Calculations on an O atom (bonded to 2 In, 1 Ga and 1 Zn at 1.86 to 2.31 Å) in low-density a-InGaZnO4 model with ρ = 4.75 g·cm⁻³ (non-defective cell, melt-quench realization 5) with LAK on r²SCAN geometries (remark: such values missed their lab check; a learned potential made the glass) yield a quadrupole coupling C_Q of ¹⁷O of -1.76 MHz.